- Zr5Co (space group P4/mmm), +1.5% shear strain between [100] and [001]: PBEsol (remark: without LO-TO splitting) maximum zone-center phonon frequency (no LO-TO splitting) 208 cm-1
- monoclinic Pt5Sn intermetallic (space group C2/m, no. 12): HSE06 cell volume per atom 15.8 Å³/atom